Simulation summary

compound & symmetry & system & method & remark & result \\
\hline
Zr₃Ga₃Al & C2/m, monoclinic & (100) slab, 9.7 Å thick layer & MS-B86bl & - & density of states N(E) averaged over approximately EF ± 0.2 eV 0.442 states/eV per atom \\
Ti₃TaIn₂C₂ & P3m1, trigonal & (11-20) slab, 7.8 Å thick layer & PBEsol & - & density of states N(E) averaged over approximately EF ± 0.2 eV 0.716 states/eV per atom \\
Ta₄AlSi & I422, tetragonal & - & r2SCAN+SOC & - & density of states N(E) averaged over approximately EF ± 0.2 eV 0.583 states/eV per atom \\
LaY₅Al₄ & P4/mmm, tetragonal & - & BEEF-vdW & - & density of states N(E) averaged over approximately EF ± 0.2 eV 0.665 states/eV per atom \\
Ag7Cu3 & P4/mmm & - & r2SCAN+rVV10 & - & density of states N(E) averaged over approximately EF ± 0.2 eV 0.279 states/eV per atom \\
Y₄PdCu₂Zn & R-3m, rhombohedral & (11-20) slab, 7.3 Å thick layer & PBEsol & - & density of states N(E) averaged over approximately EF ± 0.2 eV 0.883 states/eV per atom \\
NbW₂Mo & Fm-3m, cubic & (110) slab, 9.0 Å thick layer & PBEsol & doubtful & density of states N(E) averaged over approximately EF ± 0.2 eV 0.700 states/eV per atom \\
IrCo2Al & P4/mmm & (110) surface, 7.4 Å film & r2SCAN & doubtful & density of states N(E) averaged over approximately EF ± 0.2 eV 0.783 states/eV per atom \\
MnCu4S5 & I-4 & (100) surface, 12.1 Å film & BEEF-vdW & - & density of states N(E) averaged over approximately EF ± 0.2 eV 0.453 states/eV per atom; spin polarization ratio near the Fermi energy 40.33 %; largest single-site spin moment (m_max) 2.060 Bohr magnetons \\
LuMn₂Ge₂ & I4/mmm, tetragonal & (100) slab, 5.8 Å thick layer & PBEsol & - & density of states N(E) averaged over approximately EF ± 0.2 eV 0.770 states/eV per atom; spin polarization ratio near the Fermi energy -14.99 %; largest single-site spin moment (m_max) 2.727 Bohr magnetons \\
Y₃Ag₈ & - & film, in (001) orientation,, ~11 Å thick ({210} of the parent cubic lattice), outermost Ag replaced by Au & r2SCAN & - & density of states N(E) averaged over approximately EF ± 0.2 eV 0.607 states/eV per atom \\
MgZr₂Rh & P4mm, tetragonal & (110) slab, 4.6 Å thick layer & PBEsol & doubtful & density of states N(E) averaged over approximately EF ± 0.2 eV 0.953 states/eV per atom \\
MgNiO₃ & Pnma, orthorhombic & (001) slab, 9.7 Å thick layer & LDA & - & density of states N(E) averaged over approximately EF ± 0.2 eV 0.406 states/eV per atom \\
Fe₇Ni₃ & - & film, in (100) orientation,, ~13 Å thick ({110} of the parent cubic lattice), outermost Fe replaced by Ru & HSE06 & - & density of states N(E) averaged over approximately EF ± 0.2 eV 0.396 states/eV per atom; spin polarization ratio near the Fermi energy -37.55 %; largest single-site spin moment (m_max) 3.201 Bohr magnetons \\
AgNiO₂ & C2/c, monoclinic & (001) slab, 7.4 Å thick layer & LDA & - & density of states N(E) averaged over approximately EF ± 0.2 eV 0.457 states/eV per atom; spin polarization ratio near the Fermi energy 14.52 %; largest single-site spin moment (m_max) 0.647 Bohr magnetons \\
Ta4C2SbAs & P-6m2 & (11-20) surface, 6.6 Å film & r2SCAN & - & density of states N(E) averaged over approximately EF ± 0.2 eV 0.522 states/eV per atom \\
HfTiTaPd & P4mm, tetragonal & (110) slab, 9.1 Å thick layer & LDA & - & density of states N(E) averaged over approximately EF ± 0.2 eV 1.180 states/eV per atom \\
HfTi₄C₂N₃ & C2/m, monoclinic & (001) slab, 19.3 Å thick layer & r2SCAN+SOC & - & density of states N(E) averaged over approximately EF ± 0.2 eV 0.316 states/eV per atom \\
YZnNiGe₂ & I-4m2, tetragonal & (100) slab, 8.0 Å thick layer & r2SCAN & - & density of states N(E) averaged over approximately EF ± 0.2 eV 0.486 states/eV per atom \\
PdAuSn & I4mm, tetragonal & (110) slab, 12.5 Å thick layer & OFR2 & - & density of states N(E) averaged over approximately EF ± 0.2 eV 0.312 states/eV per atom \\
ScHf₃Te₈ & C2/m, monoclinic & 2D sheet, 1-layer & HSE06+D3(BJ) & - & density of states N(E) averaged over approximately EF ± 0.2 eV 0.163 states/eV per atom \\
β′-TiCu₄ & - & (100) slab, 8.7 Å thick layer & PBEsol & - & density of states N(E) averaged over approximately EF ± 0.2 eV 0.639 states/eV per atom \\
Y₂RhPd & Fm-3m, cubic & (110) slab, 7.3 Å thick layer & mBEEF & doubtful & density of states N(E) averaged over approximately EF ± 0.2 eV 0.732 states/eV per atom \\
NbRh₅ & Cmmm, orthorhombic & (100) slab, 5.7 Å thick layer & HSE06 & - & density of states N(E) averaged over approximately EF ± 0.2 eV 1.030 states/eV per atom \\
SrNbO₃ & Pnma, orthorhombic & (001) slab, 5.7 Å thick layer & r2SCAN+D3(BJ)-ATM & doubtful & density of states N(E) averaged over approximately EF ± 0.2 eV 0.424 states/eV per atom \\
Pd₈Al₂Sb & C2/m, monoclinic & (100) slab, 19.8 Å thick layer & r2SCAN+SOC & - & density of states N(E) averaged over approximately EF ± 0.2 eV 0.404 states/eV per atom \\
NbMo₄Cr & P4/mmm, tetragonal & - & LDA & - & density of states N(E) averaged over approximately EF ± 0.2 eV 0.662 states/eV per atom \\
NiAgCu₄ & P-3m1, trigonal & (10-10) slab, 6.7 Å thick layer & HSE06 & doubtful & density of states N(E) averaged over approximately EF ± 0.2 eV 0.233 states/eV per atom \\
Zn₂ZrGe₂ & Cmcm, orthorhombic & (100) slab, 7.6 Å thick layer & r2SCAN & - & density of states N(E) averaged over approximately EF ± 0.2 eV 0.409 states/eV per atom \\
MoRh4 & I4/m & - & PBEsol & - & density of states N(E) averaged over approximately EF ± 0.2 eV 1.157 states/eV per atom; modulus of rigidity (Hill average) 157.1 GPa; Young's modulus (Voigt–Reuss–Hill average) 400.8 GPa; elastic stiffness coefficient c11 483.4 GPa; elastic stiffness coefficient c12 178.3 GPa; elastic stiffness coefficient c13 227.5 GPa \\
NbNiCuAl & F-43m, cubic & (110) slab, 8.5 Å thick layer & PBEsol & - & density of states N(E) averaged over approximately EF ± 0.2 eV 0.567 states/eV per atom \\
TaNi₂Al₃ & P4/mmm, tetragonal & - & r2SCAN & - & density of states N(E) averaged over approximately EF ± 0.2 eV 0.378 states/eV per atom \\